At the r2SCAN level, substitutional N on the Si site with added H near the HfO₂/Si(001) interface (2.1 Å inside the Si from interface 1, where its top (001) surface meets HfO₂) (remark: one site in one model; this method missed its lab check) shows a Si-H bond length (charge state 0) of 1.490 Å, a harmonic Si-H stretch wavenumber (charge state 0) of 2121 cm-1, an anharmonic Si-H stretch wavenumber (charge state 0) of 2029 cm-1, a harmonic Si-D stretch wavenumber (charge state 0) of 1526 cm-1 and an anharmonic Si-D stretch wavenumber (charge state 0) of 1478 cm-1.